Computed values

| Crystal | Symmetry | Method | Result |
|---|---|---|---|
| YPdGe2 | Immm, no. 71 | r²SCAN | DOS at the Fermi level 0.33 per eV per atom |
| MgHgP2O7 | P-1, no. 2 | r²SCAN | average QTAIM atomic volume of Mg 4.8 Å3; average QTAIM atomic volume of Hg 18.1 Å3; average QTAIM atomic volume of P 2.7 Å3; average QTAIM atomic volume of O 14.1 Å3 |
| Fe2Rh4Pt3 | P-1, no. 2 | r²SCAN | ΔH_f -0.14 eV/atom |
| Ho2SiO4S | Pbcm | r²SCAN | mean net atomic charge of Ho from Bader analysis 2.19 e; mean net atomic charge of Si from Bader analysis 3.31 e; mean net atomic charge of O from Bader analysis -1.59 e; mean net atomic charge of S from Bader analysis -1.32 e |
| CaMo6Se4S4 | P1 | r²SCAN | average QTAIM atomic volume of Ca 14.6 Å3; average QTAIM atomic volume of Mo 13.7 Å3; average QTAIM atomic volume of Se 27.0 Å3; average QTAIM atomic volume of S 24.1 Å3 |
| Ca6N3IBr2 | P-3m1, no. 164 | HSE06 | calculated minimum direct energy gap 3.55 eV; calculated electronic band gap E_g with SOC included 3.15 eV; calculated E_g^dir (with SOC) 3.31 eV |
| Sc3MgAl | Cmcm, no. 63 | r²SCAN | DOS at the Fermi level 0.68 per eV per atom |
| Ag2ZrTe3 | C2/m, no. 12 | HSE06 | calculated minimum direct energy gap 1.08 eV; calculated electronic band gap E_g with SOC included 0.77 eV; calculated E_g^dir (with SOC) 0.98 eV |